Relaxed structures from a DFT study of N on P's site next to Te on P's site in GaP (F-43m)

They can include metastable forms, forms that only their symmetry keeps from distorting, and reference structures, such as a clean host or a free molecule. Many lattices were held, and may come from another functional. Learned potentials proposed many of the starting structures, and made any amorphous part.

A supercell with the defect (108 Ga, 1 N, 106 P and 1 Te atoms, charge +1), relaxed in r2SCAN:
216
Lattice="0 0 16.3558 0 16.3559 0 -16.3559 0 0" pbc="T T T"
Ga -13.633 2.73 0.001
Ga -8.171 2.734 -0.001
Ga -10.906 5.456 0
Ga -8.178 8.185 0.002
Ga -10.903 10.905 -0.001
Ga -8.175 13.628 0
Ga -10.913 16.348 0.001
Ga -0.002 16.351 0
Ga -2.54 8.367 0.149
Ga -0.165 10.781 0.123
P -1.352 4.06 1.325
P -15.032 6.881 1.329
P -4.049 6.894 1.328
N -1.352 9.586 1.318
P -14.993 1.36 1.361
P -9.541 1.364 1.36
P -4.091 1.358 1.359
P -12.293 4.116 1.365
P -6.794 4.113 1.356
P -9.541 6.819 1.36
P -12.27 9.546 1.358
P -6.807 9.543 1.36
P -15.05 12.214 1.357
P -4.028 12.208 1.355
P -9.54 12.267 1.36
P -12.287 14.97 1.356
P -6.792 14.969 1.364
P -1.363 14.986 1.359
Ga -0.039 8.511 2.392
Ga -2.541 10.755 2.537
Ga -2.881 5.307 2.574
Ga -10.912 2.736 2.721
Ga -5.479 2.7 2.716
Ga -0.007 2.708 2.725
Ga -13.658 5.503 2.725
Ga -8.179 5.453 2.719
Ga -10.901 8.188 2.716
Ga -5.455 8.174 2.73
Ga -13.615 10.934 2.718
Ga -8.178 10.902 2.719
Ga -16.348 13.627 2.722
Ga -10.902 13.631 2.72
Ga -5.413 13.592 2.72
Ga -13.629 16.348 2.721
Ga -8.175 16.339 2.719
Ga -2.727 16.347 2.716
Te -1.347 6.862 4.042
P -15.032 9.575 4.022
P -4.049 9.575 4.009
P -1.362 12.214 4.019
P -12.253 1.348 4.08
P -6.827 1.347 4.088
P -1.363 1.35 4.086
P -14.959 4.057 4.073
P -9.542 4.092 4.084
P -4.125 4.055 4.098
P -12.266 6.824 4.08
P -6.82 6.819 4.085
P -9.541 9.544 4.085
P -12.26 12.277 4.089
P -6.817 12.272 4.076
P -14.991 14.99 4.086
P -9.54 14.987 4.084
P -4.084 14.983 4.08
Ga -8.182 2.723 5.45
Ga -2.723 2.706 5.445
Ga -5.473 5.456 5.448
Ga -13.657 8.179 5.401
Ga -10.906 10.904 5.448
Ga -5.434 10.926 5.412
Ga -0.001 10.927 5.434
Ga -8.178 13.629 5.449
Ga -2.726 13.593 5.411
Ga -5.452 16.346 5.448
Ga -13.601 2.698 5.455
Ga -10.903 5.453 5.451
Ga -8.179 8.185 5.451
Ga -13.627 13.633 5.451
Ga -16.353 16.345 5.453
Ga -10.895 16.348 5.452
Ga -16.197 5.309 5.595
Ga -2.881 8.329 5.597
P -14.992 1.356 6.816
P -9.54 1.361 6.816
P -4.089 1.357 6.814
P -12.262 4.087 6.817
P -6.818 4.087 6.816
P -1.375 4.062 6.841
P -14.959 6.831 6.847
P -9.542 6.82 6.812
P -4.125 6.806 6.849
P -12.293 9.539 6.788
P -6.794 9.548 6.791
P -1.352 9.579 6.844
P -14.993 12.268 6.81
P -9.542 12.263 6.812
P -4.084 12.264 6.806
P -12.264 14.991 6.816
P -6.815 14.99 6.814
P -1.367 14.967 6.791
Ga -16.35 2.699 8.205
Ga -10.9 2.722 8.182
Ga -5.451 2.725 8.179
Ga -13.601 5.449 8.206
Ga -8.182 5.454 8.181
Ga -2.723 5.459 8.198
Ga -10.912 8.183 8.168
Ga -5.479 8.188 8.203
Ga -0.007 8.179 8.196
Ga -13.633 10.903 8.174
Ga -8.171 10.905 8.169
Ga -2.728 10.93 8.204
Ga -10.903 13.627 8.18
Ga -5.452 13.628 8.176
Ga -0.001 13.63 8.176
Ga -2.724 16.34 8.17
Ga -13.627 16.351 8.183
Ga -8.177 16.354 8.179
P -12.266 1.361 9.542
P -6.814 1.363 9.541
P -14.992 4.088 9.547
P -9.54 4.088 9.543
P -4.089 4.09 9.547
P -14.993 9.543 9.543
P -9.541 9.544 9.54
P -4.09 9.545 9.545
P -12.27 12.263 9.54
P -6.814 12.265 9.539
P -14.994 14.988 9.543
P -9.541 14.991 9.541
P -4.088 14.99 9.541
P -1.368 1.345 9.559
P -12.253 6.823 9.556
P -6.827 6.816 9.556
P -1.363 6.818 9.554
P -1.359 12.28 9.554
Ga -5.451 0.001 10.903
Ga -13.627 2.721 10.909
Ga -8.177 2.725 10.906
Ga -2.724 2.734 10.919
Ga -16.353 5.451 10.915
Ga -10.895 5.452 10.912
Ga -5.452 5.456 10.914
Ga -13.629 8.183 10.911
Ga -8.175 8.185 10.921
Ga -2.727 8.188 10.912
Ga -10.913 10.903 10.912
Ga -5.454 10.907 10.91
Ga -0.002 10.904 10.909
Ga -13.631 13.626 10.908
Ga -8.179 13.629 10.903
Ga -2.727 13.634 10.913
Ga 0.001 16.337 10.922
Ga -10.903 16.354 10.906
P -14.994 1.361 12.271
P -9.541 1.363 12.268
P -4.088 1.363 12.27
P -12.264 4.088 12.269
P -6.815 4.09 12.27
P -1.367 4.113 12.292
P -14.991 6.818 12.27
P -9.539 6.82 12.273
P -4.084 6.824 12.276
P -12.287 9.548 12.289
P -6.792 9.54 12.291
P -1.363 9.545 12.274
P -14.997 12.262 12.274
P -9.542 12.265 12.269
P -4.092 12.269 12.268
P -12.268 14.991 12.268
P -6.816 14.994 12.266
P -1.36 14.968 12.291
Ga -8.179 0.001 13.631
Ga -10.903 2.724 13.633
Ga -5.452 2.728 13.631
Ga -0.001 2.728 13.63
Ga -13.627 5.452 13.627
Ga -8.178 5.455 13.631
Ga -16.348 8.181 13.632
Ga -10.902 8.184 13.628
Ga -8.175 10.904 13.632
Ga -2.732 10.911 13.631
Ga -10.907 13.628 13.632
Ga -5.455 13.631 13.629
Ga -2.727 16.347 13.626
Ga -13.631 16.352 13.634
Ga -2.726 5.493 13.666
Ga -5.413 8.184 13.668
Ga -13.664 10.907 13.664
Ga -16.354 13.597 13.662
P -1.359 1.35 14.98
P -12.27 1.364 14.997
P -6.814 1.365 14.995
P -14.993 4.093 14.992
P -9.542 4.092 14.996
P -4.084 4.098 14.995
P -12.26 6.815 14.982
P -6.817 6.828 14.988
P -1.362 6.885 15.046
P -15.051 9.547 15.045
P -9.54 9.544 14.993
P -1.374 12.225 15.034
P -12.273 12.263 14.997
P -6.813 12.267 14.993
P -14.997 14.986 14.997
P -9.542 14.991 14.995
P -4.092 14.992 14.99
P -4.028 9.549 15.052
Ga -2.728 2.7 16.33
Ga -5.434 5.492 16.333
Ga -0.001 5.47 16.332
Ga -13.615 8.186 16.326
Ga -5.445 10.91 16.35
Ga -2.732 13.628 16.349
Ga -13.664 13.595 16.353
Ga -5.455 16.35 16.353
